Mg2Zn3TeS4 (R3m); r2SCAN; density: 3.69 g/cm³; energy relative to the most stable decomposition products: 67 meV atom⁻¹; E_coh: 3.29 eV atom⁻¹